{"compound": "ordered SrSe0.5S0.5", "space_group": "#123", "system": "(110) facet, 15.5 Å slab", "method": "DFT-PBE", "ionization potential (IP) [eV]": 4.59}
{"compound": "theta-aluminium oxide", "system": "(100) facet, 17.4 Å slab", "method": "DFT-PBE", "ionization potential (IP) [eV]": 6.83}